DFT results

amorphous In-Ga-Zn oxide (In:Ga:Zn = 1:2:1), O atom (neighbours Ga at 1.79 Å (which has 4 O), Zn at 1.94 Å (4 O), Ga at 2.00 Å (4 O); 2.64 Å from the defect) at interstitial H (charge -1; as H on metal; nearest metals Ga at 1.6 Å, Ga at 2.7 Å, Zn at 2.7 Å, Zn at 3.0 Å and Zn at 3.3 Å); r2SCAN meta-GGA (remark: not checked against measurements; a learned potential made the glass; usually not the lowest form at this charge; without the cell's charged background, about 0.2 eV higher per unit of positive charge; with the core hole its sign may differ); initial-state O 1s binding-energy shift (relative to its element's mean in the defect-free film) -0.16 eV; initial-state O 1s binding-energy shift (relative to the same atom without the defect) -0.88 eV
amorphous In-Ga oxide (In:Ga = 1:2), O atom (bonded to 3 Ga; 3.78 Å from the defect) at interstitial H (charge -1; as a hydroxyl; nearest metals Ga at 2.4 Å, In at 2.8 Å, Ga at 2.9 Å, Ga at 3.1 Å and Ga at 3.4 Å); r2SCAN meta-GGA (remark: not checked against measurements; a learned potential made the glass; metals trap two of the electrons, and in HSE06 such forms are almost never as stable as charge +1; without the cell's charged background, about 0.2 eV higher per unit of positive charge; with the core hole its sign may differ); initial-state O 1s binding-energy shift (relative to its element's mean in the defect-free film) 0.84 eV; initial-state O 1s binding-energy shift (relative to the same atom without the defect) 0.06 eV
non-crystalline In-Zn oxide of metal composition In:Zn = 5:1, O atom (bonded to 3 In; 3.03 Å from the defect) at two interstitial H from a split H2 (charge 0; as one H on metal and a hydroxyl; the metals nearest to either H are In at 1.8 Å, Zn at 2.3 Å, Zn at 2.4 Å, In at 2.8 Å and In at 2.8 Å); r2SCAN meta-GGA (remark: not checked against measurements; a learned potential made the glass; with the core hole its sign may differ); initial-state O 1s binding-energy shift (relative to its element's mean in the defect-free film) -0.24 eV; initial-state O 1s binding-energy shift (relative to the same atom without the defect) 0.14 eV
amorphous In2O3, O atom (bonded to 3 In; 3.09 Å from the defect) at an O vacancy (charge 0; the missing O was bonded to 4 In; nearest metals In at 2.0 Å, In at 2.2 Å, In at 2.5 Å, In at 2.5 Å and In at 3.4 Å); r2SCAN meta-GGA (remark: not checked against measurements; a learned potential made the glass; it may ionize in a larger cell; with the core hole its sign may differ); initial-state O 1s binding-energy shift (relative to its element's mean in the defect-free film) 0.03 eV; initial-state O 1s binding-energy shift (relative to the same atom without the defect) 0.29 eV
a-InGaZnO (In:Ga:Zn = 2:1:2), O atom (bonded to 2 In and 1 Zn; 3.86 Å from the defect) at an O vacancy (charge +2; the missing O was bonded to 2 In and 1 Ga; nearest metals Ga at 2.0 Å, In at 2.2 Å, In at 2.5 Å, Ga at 3.3 Å and Zn at 3.6 Å); r2SCAN meta-GGA (remark: not checked against measurements; a learned potential made the glass; includes a lasting rearrangement of the glass; without the cell's charged background, about 0.2 eV higher per unit of positive charge; with the core hole its sign may differ); initial-state O 1s binding-energy shift (relative to its element's mean in the defect-free film) 0.08 eV; initial-state O 1s binding-energy shift (relative to the same atom without the defect) -0.21 eV
amorphous In-Ga-Zn oxide (In:Ga:Zn = 1:3:2), O atom (bonded to 1 In, 2 Ga and 1 Zn; 2.54 Å from the defect) at interstitial H (charge -1; as H on metal; nearest metals Ga at 1.6 Å, Zn at 1.8 Å, Ga at 3.1 Å, In at 3.2 Å and Ga at 3.3 Å); r2SCAN meta-GGA (remark: not checked against measurements; a learned potential made the glass; usually not the lowest form at this charge; without the cell's charged background, about 0.2 eV higher per unit of positive charge; with the core hole its sign may differ); initial-state O 1s binding-energy shift (relative to its element's mean in the defect-free film) 0.28 eV; initial-state O 1s binding-energy shift (relative to the same atom without the defect) -0.12 eV
non-crystalline Ga-Zn oxide of metal composition Ga:Zn = 2:1, O atom (bonded to 2 Ga and 1 Zn; 3.73 Å from the defect) at an O vacancy (charge +2; the missing O was bonded to 3 Ga; nearest metals Ga at 2.5 Å, Ga at 3.3 Å, Zn at 3.3 Å, Zn at 3.4 Å and Ga at 3.5 Å); r2SCAN meta-GGA (remark: not checked against measurements; a learned potential made the glass; includes a lasting rearrangement of the glass; without the cell's charged background, about 0.2 eV higher per unit of positive charge; with the core hole its sign may differ); initial-state O 1s binding-energy shift (relative to its element's mean in the defect-free film) 0.32 eV; initial-state O 1s binding-energy shift (relative to the same atom without the defect) 0.17 eV
amorphous Ga-Zn oxide (Ga:Zn = 1:1), O atom (bonded to 2 Ga and 2 Zn; 2.90 Å from the defect) at an O vacancy holding one H (charge -1; as H on metal; the missing O was bonded to 1 Ga and 2 Zn; nearest metals Zn at 1.5 Å, Zn at 2.1 Å, Ga at 2.7 Å, Ga at 2.9 Å and Ga at 3.4 Å); r2SCAN meta-GGA (remark: not checked against measurements; a learned potential made the glass; metals trap two of the electrons; without the cell's charged background, about 0.2 eV higher per unit of positive charge; with the core hole its sign may differ); initial-state O 1s binding-energy shift (relative to its element's mean in the defect-free film) 0.38 eV; initial-state O 1s binding-energy shift (relative to the same atom without the defect) -0.07 eV
a-InGaZnO (In:Ga:Zn = 3:2:1), O atom (bonded to 1 In, 1 Ga and 1 Zn; 3.07 Å from the defect) at an O vacancy holding one H (charge +1; as H on metal; the missing O was bonded to 1 Ga and 3 Zn; nearest metals Ga at 1.8 Å, Zn at 2.1 Å, Zn at 2.4 Å, Zn at 2.5 Å and In at 3.2 Å); r2SCAN meta-GGA (remark: not checked against measurements; a learned potential made the glass; without the cell's charged background, about 0.2 eV higher per unit of positive charge; with the core hole its sign may differ); initial-state O 1s binding-energy shift (relative to its element's mean in the defect-free film) -0.10 eV; initial-state O 1s binding-energy shift (relative to the same atom without the defect) 0.22 eV
amorphous In-Ga-Zn oxide (In:Ga:Zn = 1:1:2), O atom (bonded to 2 In and 2 Zn; 2.62 Å from the defect) at interstitial H (charge -1; as a hydroxyl; nearest metals Zn at 2.2 Å, In at 2.4 Å, Zn at 2.4 Å, Zn at 2.7 Å and Zn at 3.0 Å); r2SCAN meta-GGA (remark: not checked against measurements; a learned potential made the glass; it may ionize in a larger cell; metals trap two of the electrons, and in HSE06 such forms are almost never as stable as charge +1; without the cell's charged background, about 0.2 eV higher per unit of positive charge; with the core hole its sign may differ); initial-state O 1s binding-energy shift (relative to its element's mean in the defect-free film) -0.83 eV; initial-state O 1s binding-energy shift (relative to the same atom without the defect) -0.18 eV
a-InGaZnO (In:Ga:Zn = 1:4:1), O atom (bonded to 3 Ga; 2.83 Å from the defect) at interstitial H (charge -1; as H on metal; nearest metals Ga at 1.6 Å, Ga at 2.1 Å, In at 3.1 Å, Ga at 3.3 Å and Ga at 3.4 Å); r2SCAN meta-GGA (remark: not checked against measurements; a learned potential made the glass; usually not the lowest form at this charge; includes a lasting rearrangement of the glass; without the cell's charged background, about 0.2 eV higher per unit of positive charge; with the core hole its sign may differ); initial-state O 1s binding-energy shift (relative to its element's mean in the defect-free film) -0.13 eV; initial-state O 1s binding-energy shift (relative to the same atom without the defect) -0.04 eV
a-InGaZnO (In:Ga:Zn = 2:1:1), O atom (bonded to 2 In and 1 Ga; 3.21 Å from the defect) at interstitial H (charge -1; as H on metal; nearest metals In at 1.8 Å, In at 2.7 Å, Zn at 2.8 Å, Zn at 2.9 Å and Zn at 3.5 Å); r2SCAN meta-GGA (remark: not checked against measurements; a learned potential made the glass; usually not the lowest form at this charge; without the cell's charged background, about 0.2 eV higher per unit of positive charge; with the core hole its sign may differ); initial-state O 1s binding-energy shift (relative to its element's mean in the defect-free film) -0.14 eV; initial-state O 1s binding-energy shift (relative to the same atom without the defect) 0.07 eV
non-crystalline In-Zn oxide of metal composition In:Zn = 1:3, O atom (bonded to 1 In and 3 Zn; 3.52 Å from the defect) at an O vacancy with one H 2.1 Å away (charge -1; as H on metal; the missing O was bonded to 2 In and 2 Zn; the metals nearest to the vacant site are Zn at 1.7 Å, In at 2.0 Å, Zn at 2.3 Å, In at 2.6 Å and Zn at 2.6 Å); r2SCAN meta-GGA (remark: not checked against measurements; a learned potential made the glass; it may ionize in a larger cell; metals trap two of the electrons, and in HSE06 such forms are almost never as stable as charge +1; without the cell's charged background, about 0.2 eV higher per unit of positive charge; with the core hole its sign may differ); initial-state O 1s binding-energy shift (relative to its element's mean in the defect-free film) -0.22 eV; initial-state O 1s binding-energy shift (relative to the same atom without the defect) -0.13 eV
a-InGaZnO (In:Ga:Zn = 5:1:3), O atom (bonded to 4 In and 1 Zn; 2.76 Å from the defect) at an O vacancy holding one H (charge +1; as H on metal; the missing O was bonded to 2 In and 2 Zn; nearest metals Zn at 1.8 Å, In at 2.2 Å, In at 2.2 Å, Zn at 2.9 Å and Zn at 3.5 Å); r2SCAN meta-GGA (remark: not checked against measurements; a learned potential made the glass; without the cell's charged background, about 0.2 eV higher per unit of positive charge; with the core hole its sign may differ); initial-state O 1s binding-energy shift (relative to its element's mean in the defect-free film) 0.07 eV; initial-state O 1s binding-energy shift (relative to the same atom without the defect) 0.27 eV
non-crystalline In-Ga oxide of metal composition In:Ga = 1:5, O atom (bonded to 3 Ga; 1.93 Å from the defect) at an O vacancy (charge 0; the missing O was bonded to 2 In and 2 Ga; nearest metals Ga at 1.0 Å, Ga at 2.2 Å, In at 2.2 Å, In at 2.8 Å and Ga at 3.2 Å); r2SCAN meta-GGA (remark: not checked against measurements; a learned potential made the glass; with the core hole its sign may differ); initial-state O 1s binding-energy shift (relative to its element's mean in the defect-free film) 0.75 eV; initial-state O 1s binding-energy shift (relative to the same atom without the defect) 0.70 eV
a-InGaZnO (In:Ga:Zn = 3:1:1), O atom (of a hydroxyl; neighbours Zn at 2.10 Å (which has 3 O), In at 2.30 Å (6 O), In at 2.36 Å (6 O); H at 0.981 Å; 0.98 Å from the defect) at interstitial H (charge -1; as a hydroxyl; nearest metals In at 2.6 Å, Zn at 2.8 Å, In at 2.8 Å, In at 2.9 Å and In at 3.0 Å); r2SCAN meta-GGA (remark: not checked against measurements; a learned potential made the glass; it may ionize in a larger cell; metals trap two of the electrons, and in HSE06 such forms are almost never as stable as charge +1; includes a lasting rearrangement of the glass; without the cell's charged background, about 0.2 eV higher per unit of positive charge; with the core hole its sign may differ); initial-state O 1s binding-energy shift (relative to its element's mean in the defect-free film) 0.50 eV; initial-state O 1s binding-energy shift (relative to the same atom without the defect) 0.68 eV